According to DFT (r2SCAN), substitutional gold next to substitutional antimony in Si-I (net spin moment: 1 μB for charge +1, 2 μB for charge 0) (remark: the spin is unsure; this method missed its lab check) has a transition level above valence band (+1/0) of 0.15 eV and a transition level below conduction band (+1/0) of 0.63 eV. At the DFT (r2SCAN) level, an O atom (bonded to 3 In; 2.77 Å from the defect) at an O vacancy holding one H (charge +1; as H on metal; the missing O was bonded to 1 Ga and 2 Zn; nearest metals Ga at 1.9 Å, Zn at 2.0 Å, Zn at 2.3 Å, In at 3.0 Å and Ga at 3.4 Å) in amorphous In-Ga-Zn oxide (In:Ga:Zn = 5:1:3) (remark: such values missed their lab check; a learned potential made the glass) shows a quadrupole coupling C_Q of ¹⁷O of 5.56 MHz and a field-gradient asymmetry η of 0.59. At the RPBE//rev-vdW-DF2 level, *AlHBr → *AlBr + *H on Al₃Ti(110) (Al-terminated) shows an activation barrier from the adsorbed reactant of 0.35 eV. At the RPBE//r2SCAN+rVV10 level, the reaction Cl* + H* → HCl(g) (recombinative desorption) with one atom from each of two neighbouring top atoms that aren't dimerised (GeH-Cl and GeH-H) on otherwise H-covered Ge(001)-(2×1) with an in-plane strain of −1.5% (A = 2.48 nm² per surface cell) (remark: not checked against measurements) shows a reaction energy (to the separated products) of 0.09 eV, a reaction energy (to the adsorbed products, before desorption) of 0.16 eV and a desorption energy of the gaseous product of -0.07 eV. According to ωB97M-V//ωB97X-D3(BJ), the ionizing collision of an electron with a free SnBrI₂ molecule producing SnBrI + I⁺ + 2e (remark: not checked against measurements) has a thermochemical threshold energy at 0 K of 11.21 eV. According to r2SCAN+rVV10, initially bare RuAl(110), after adsorbing 4.0 I per nm² (1.00 nm² cell) (remark: r2SCAN+rVV10's magnetism here may be an artefact) has a mean Bader charge before the modification (surface Ru bonded to 1 I of the added atoms) of -1.83 e, a mean Bader charge after the modification (surface Ru bonded to 1 I of the added atoms) of -1.69 e, a mean length of the intact back bonds to Al before the modification (surface Ru bonded to 1 I of the added atoms) of 2.577 Å and a mean length of the intact back bonds to Al after the modification (surface Ru bonded to 1 I of the added atoms) of 2.593 Å. According to hybrid DFT (HSE06), a gallium monovacancy next to a nitrogen monovacancy in alpha-GaN (charge +3, spin 3/2, about Cs symmetry, nucleus: Ga with 4 N at 1.93 to 1.95 Å, 1.93 Å from the atom with the most spin, mean of 2 alike) (remark: a state with opposed spins is lower; the ground state is unsure) has a quadrupole coupling eQVzz/h of ⁶⁹Ga of -9.46 MHz, a field-gradient asymmetry η of 0.50, a net spin on the atom (in its Voronoi cell) of -0.004 electrons, a net s spin on the atom (in its PAW sphere) of -0.006 electrons, a net p spin on the atom (in its PAW sphere) of -0.011 electrons and a net d spin on the atom (in its PAW sphere) of 0.010 electrons. According to DFT (LDA), Sc-substituted wurtzite GaN (16.7% cation-site substitution) (film orientation (0001), +1% biaxial strain, Ga₄₀Sc₈N₄₈ simulation cell, one quasi-random structure) (remark: not checked against measurements) has a lattice constant a of 3.240 Å and a lattice constant c of 5.116 Å. At the DFT (r2SCAN) level, unsaturated Si bond on an Si atom bonded to one Ge, one O and one Si near the interface of HfO₂/SiO₂ on Si₀.₅Ge₀.₅(001) with the in-plane lattice constant of Si (0.4 Å into the Si0.5Ge0.5 from interface 4, the lower (001) face of Si0.5Ge0.5 against SiO2, total charge +1, reaction: Si-H + H on an anion → bare Si + H2) (remark: one path at one site in one model; the same calculation in HSE06 missed its lab check) shows a reverse barrier of 0.71 eV. At the HSE06 + Boltzmann transport with a constant mean free path level, AlB₂ (P6/mmm) (r2SCAN-optimized geometry) (remark: the same calculation in r2SCAN missed its lab check) shows an ordinary weak-field Hall coefficient at 295 K (negative if electron-like) (field along a) of -1.93 ×10⁻¹⁰ m³/C, an ordinary weak-field Hall coefficient at 295 K (negative if electron-like) (field along c) of -0.105 ×10⁻¹⁰ m³/C and an ordinary weak-field Hall coefficient at 295 K (negative if electron-like) (averaged over directions) of -1.32 ×10⁻¹⁰ m³/C. At the hybrid DFT (HSE06) level, interstitial F in amorphous In-Ga-Zn oxide (In:Ga:Zn = 1:3:6) (mean over 3 sites with 1 Ga + 1 Zn around the defect's anion, Fermi level at the conduction band minimum, against ½F2) (remark: a learned potential made the glass; not checked against measurements) shows a formation energy (charge -1) of -3.53 eV. According to ωB97M-V//ωB97X-D3(BJ), anion bond dissociation (AgH⁻ → H + Ag⁻, gas phase) (remark: not checked against measurements) has a dissociation energy at 0 K of 1.75 eV. At the RPBE//rev-vdW-DF2 level, the reaction Rh(acac)3(g) + AlI3(g) + 12 H2(g) → RhAl(s) + 15/2 C2H4(g) + 6 H2O(g) + 3 HI(g) (acac: acetylacetonate) (remark: this method missed its lab check, putting depositions too far uphill) shows an electronic reaction energy of -0.91 eV, a reaction free energy with each gas at 1 bar (200 °C) of -3.12 eV, a reaction free energy with each gas at 1 bar (300 °C) of -3.82 eV and a reaction free energy with each gas at 1 bar (400 °C) of -4.47 eV. At the DFT (r2SCAN) level, Ru segregant at the Al-terminated Mo(110)/α-Al₂O₃(0001) coincidence interface (substitutional at the Mo site under greatest compression, 0.77 nm² per solute, 11:4 supercell matching, rotation 7.1°, in-plane strain in Al₂O₃ of 2.4% and -3.9%) (remark: not checked against measurements; an idealized interface, with no sites tried inside the Al2O3; the cell's two interfaces act on each other across the thin layer) shows a segregation energy from a substitutional site in bulk Mo (negative if bound) of -0.43 eV. According to ωB97M-V/SMD//B3LYP-D4, the first transition state in the aqueous oxidation of the Si-Si bond of Si(GeH3)2(OH)-SiH3 (a cluster model of SiGe) by peracetic acid (3 further explicit waters, etchant at 1 mol/L, multistep oxidation; at this point: Si-O forms and 2 H transfers) has a Si-Si Wiberg bond order (bond to the leaving group) of 0.94, an intrinsic atomic orbital charge on the central Si of 0.69 e, an intrinsic atomic orbital charge on the leaving Si of 0.36 e and a Si-O Wiberg bond order (forming bond) of 0.25. At the HSE06 + Boltzmann transport with a constant relaxation time level, δ-ZrH₂ (r2SCAN-optimized geometry) (remark: the same calculation in r2SCAN missed its lab check on Hall coefficients for a constant mean free path; the lattice has imaginary phonons at 295 K in one or more functionals) shows an ordinary weak-field Hall coefficient at 295 K (negative if electron-like) of -1.20 ×10⁻¹⁰ m³/C. At the hybrid DFT (HSE06) level, H_i near the Al₂O₃/GaN(0001) interface (amorphous Al₂O₃ side of interface 1, 0.6 Å in, GaN Ga face (0001), bonds to 1 O when q = +1, to 1 Al when q = -1) (remark: one site in one model; a metastable level; its depth differs with its charge; this method missed its lab check; includes rebonding) shows a vertical level above valence band of GaN (charge 0 to -1) of 3.28 eV, a relaxation energy after the vertical transition (charge 0 to -1) of 2.19 eV, a vertical level above valence band of GaN (charge -1 to 0) of -0.16 eV, a relaxation energy after the vertical transition (charge -1 to 0) of 1.26 eV and a mass-weighted displacement ΔQ between the charge states (0/-1) of 8.6 amu^½ Å. At the optB88-vdW//rev-vdW-DF2 level, the reaction Mo(N(CH3)2)2* + H* → Mo(N(CH3)2)* + HN(CH3)2* on Si-terminated hexagonal MoSi2(10-11) (remark: this method puts whole depositions too far uphill) shows a reaction energy (each species adsorbed separately) of 0.05 eV. At the r2SCAN ΔSCF on r2SCAN+rVV10 geometries level, a surface Mo atom (bonded to 10 Mo, and to As of the adsorbate; level with the adsorbate-free surface's top heavy atom; one of 2 alike) beside reacted AsH3 (split into As (on Mo) and 3 × H (on Mo)) on bare Mo(110) (coverage 0.89 per nm²) (remark: its lab check passed, but had no case like this; other products may be lower) shows a core-level Mo 3d5/2 binding energy (from the Fermi level, calibrated to one measured line) of 227.75 eV, a core-level Mo 3d5/2 binding-energy shift (relative to the substrate's own line) of -0.15 eV, an initial-state part of the Mo 3d5/2 shift (relative to the substrate's own line) of -0.09 eV and a final-state (screening) part of the Mo 3d5/2 shift (relative to the substrate's own line) of -0.06 eV. At the hybrid DFT (HSE06) level, a substitutional fluorine impurity at the oxygen site in hexagonal La₂O₃ (P3̄m1) (charge 0, spin 1/2, on the O site with 6 La at a mean 2.73 Å, about C3v symmetry, nucleus: O with 4 La at 2.32 to 2.38 Å, 2.37 Å from the atom with the most spin, mean of 3 alike) (remark: this charge is never the stable one; the defect's images may have set the spin's place) shows an isotropic ¹⁷O hyperfine coupling a of -1.11 MHz, an axial ¹⁷O hyperfine coupling b (A∥ = a + 2b) of -3.24 MHz, a quadrupole coupling eQVzz/h of ¹⁷O of 1.00 MHz, a field-gradient asymmetry η of 0.44, a net spin on the atom (in its Voronoi cell) of 0.064 electrons and a net p spin on the atom (in its PAW sphere) of 0.011 electrons. At the r2SCAN+rVV10 level, restructured a-SiO₂ with F after adsorption of 4.1 HF molecules per nm² (surface area of 1.45 nm² per cell) (remark: a rebuilt layer, which a real surface needn't reach; one patch of a glass that a learned potential made) shows a mean Bader charge before the modification (surface Si bonded to 1 F of the added atoms) of 3.37 e, a mean Bader charge after the modification (surface Si bonded to 1 F of the added atoms) of 3.38 e, a mean length of the intact back bonds to O before the modification (surface Si bonded to 1 F of the added atoms) of 1.616 Å and a mean length of the intact back bonds to O after the modification (surface Si bonded to 1 F of the added atoms) of 1.603 Å. According to PBEsol at r2SCAN's lattice, La on Zr's site next to interstitial H in monoclinic ZrO2 (P21/c) (charge 0, C1 symmetry, local vibrational mode: the highest of 2, mainly a stretch of O-H) (remark: the structure may be metastable in r2SCAN; rough, as the stretch pulls hard on its neighbours) has a harmonic wavenumber of 3130 cm-1. At the a collision-limit estimate on ωB97M(2)//PBE0-D3(BJ) with Lindemann falloff level, the gas-phase reaction MoOCl → MoO + Cl (remark: not checked against measurements) shows a log10 of an upper bound on the rate constant in s⁻¹ (300 °C, in 100 Pa of N2) of -32.7. At the HISS level, interstitial O in amorphous In-Ga oxide (In:Ga = 3:1) (at a site where it rests at charge 0 as a peroxide ion, with O bonded to In at 2.13 Å, In at 2.32 Å, In at 2.38 Å, and O bonded to In at 2.14 Å, In at 2.15 Å) (remark: a learned potential made the glass; not checked against measurements, and a related check on crystals missed; a single hole may be bound too weakly; one site in one model; includes a lasting rearrangement of the glass) shows an effective correlation energy U of -0.50 eV. According to rev-vdW-DF2//r2SCAN+rVV10, the reaction SiH2Cl2(g) → SiHCl2* + H* (dissociative adsorption) at the two atoms of one dimer (bare Si and bare Si) on clean Si(001)-(2×1) with one Ge atom in the nearest equivalent top-layer site not bonded to the reaction site (A = 2.36 nm² per surface cell) (remark: r2SCAN+rVV10 missed its lab check on barriers) has an activation barrier (from the adsorbed state) of 0.32 eV, a transition-state energy (relative to the separated reactants) of -0.17 eV, a reverse barrier of 2.00 eV and an overall barrier (largest rise from any state to a later one) of 0.32 eV. At the r2SCAN-D4//ωB97X-D3(BJ) level, gaseous RuF2Cl (name: chlorodifluororuthenium) (remark: not checked against measurements) shows a vertical ionization energy of 9.94 eV, a vertical electron affinity of 2.49 eV, an adiabatic electron affinity of 2.83 eV and an anion vertical detachment energy of 3.64 eV. According to a collision-limit estimate on ωB97M(2)//PBE0-D3(BJ), the gas-phase reaction Hf(nPr)(OMe)3 → Hf(OMe)3 + nPr (remark: not checked against measurements) has a log10 of an upper bound on the high-pressure rate constant in s⁻¹ (200 °C) of -12.2, a log10 of an upper bound on the high-pressure rate constant in s⁻¹ (300 °C) of -6.3 and a log10 of an upper bound on the high-pressure rate constant in s⁻¹ (400 °C) of -2.2. At the optB88-vdW level, aniline adsorbed on bare C54-TiSi2(001) (coverage 0.64 × 10¹⁴ cm⁻², molecular state) (remark: the thin slab distorts; the surface is metastable, as it has a lower form; a bond of the surface opens) shows a shortest bond from adsorbate N to surface Ti of 2.32 Å. At the harmonic transition-state theory on RPBE//rev-vdW-DF2 level, decomposition of adsorbed Co(CO)₂(NO) to adsorbed Co(CO)(NO) and adsorbed CO on Al/Co-terminated CoAl(110) shows a log10 of the forward rate constant in s⁻¹ (200 °C) of 9.6, a log10 of the forward rate constant in s⁻¹ (300 °C) of 10.1, a log10 of the forward rate constant in s⁻¹ (400 °C) of 10.5 and a log10 of the backward rate constant in s⁻¹ (300 °C, per site at unit coverages) of 8.4. At the optB88-vdW//rev-vdW-DF2 level, the elementary step CH₃CH₂I* + * → C₂H₅* + I* on Rh(111) (remark: not checked against measurements) shows a reaction energy (each species adsorbed separately) of -1.21 eV. According to PBE0-D3(BJ)//ωB97X-D3(BJ), gaseous ZnMe(tBu) (name: (tert-butyl)(methyl)zinc) (remark: not checked against measurements) has an adiabatic ionization energy of 7.56 eV. According to r2SCAN+rVV10, the ligand transfer O* + SF4 → O-SF3* + F*, which hands F to a top Ti atom (originally bonded to 5 O) on bare anatase TiO₂(101) (surface area of 1.55 nm² per cell) has a length of the new F-Ti bond in the product of 1.80 Å and a length of the new S-O bond in the product of 1.76 Å.